Calculated properties

## Zr$_2$Ni$_2$As$_3$ (C2/m, No. 12)
DFT-r2SCAN results
reflectance at 450 nm: 45 %
reflectance at 550 nm: 47 %
reflectance at 633 nm: 49 %
reflectance at 650 nm: 49 %

## SrAg$_6$P$_2$ (P4/mmm, No. 123)
DFT-r2SCAN results
reflectance at 450 nm: 42 %
reflectance at 550 nm: 45 %
reflectance at 633 nm: 40 %
reflectance at 650 nm: 39 %

## La$_2$MgSn$_9$ (P4/mmm, No. 123)
DFT-r2SCAN results
reflectance at 450 nm: 70 %
reflectance at 550 nm: 76 %
reflectance at 633 nm: 79 %
reflectance at 650 nm: 79 %

## Cu$_6$TiNbTe$_8$ (P$\bar{4}$m2, No. 115)
r2SCAN+rVV10 results
reflectance at 450 nm: 34 %
reflectance at 550 nm: 44 %
reflectance at 633 nm: 40 %
reflectance at 650 nm: 39 %

## Pd6Pt2Al (P42/mnm)
DFT-r2SCAN results
reflectance at 450 nm: 62 %
reflectance at 550 nm: 67 %
reflectance at 633 nm: 71 %
reflectance at 650 nm: 71 %

## Ca$_2$Pd$_3$Al$_5$ (Ibam, No. 72)
DFT-r2SCAN results
reflectance at 450 nm: 46 %
reflectance at 550 nm: 58 %
reflectance at 633 nm: 66 %
reflectance at 650 nm: 67 %

## Ta$_4$NbSn (C2/m, No. 12)
DFT-r2SCAN results
reflectance at 450 nm: 52 %
reflectance at 550 nm: 55 %
reflectance at 633 nm: 55 %
reflectance at 650 nm: 56 %

## Sr2Rh3PdAs4 (P-4m2)
DFT-r2SCAN results
reflectance at 450 nm: 37 %
reflectance at 550 nm: 47 %
reflectance at 633 nm: 50 %
reflectance at 650 nm: 53 %

## Y$_2$NiRh (P2$_1$/m, No. 11)
DFT-r2SCAN results
reflectance at 450 nm: 55 %
reflectance at 550 nm: 59 %
reflectance at 633 nm: 60 %
reflectance at 650 nm: 60 %

## Zn$_5$Ga$_6$ (C2/m, No. 12)
DFT-r2SCAN results
reflectance at 450 nm: 80 %
reflectance at 550 nm: 79 %
reflectance at 633 nm: 77 %
reflectance at 650 nm: 77 %

## pyrite-type palladium pernitride
DFT-r2SCAN results
reflectance at 450 nm: 51 %
reflectance at 550 nm: 49 %
reflectance at 633 nm: 63 %
reflectance at 650 nm: 66 %

## LaInAl (Immm, No. 71)
DFT-r2SCAN results
reflectance at 450 nm: 45 %
reflectance at 550 nm: 45 %
reflectance at 633 nm: 47 %
reflectance at 650 nm: 48 %